- 1L WSi2N4 contacted by WSi2(110): r²SCAN+rVV10 unrelaxed work of separation 0.391 J/m², spacing 3.514 Å, work function of the contact 4.336 eV, change of vacuum level on adding the sheet -0.457 eV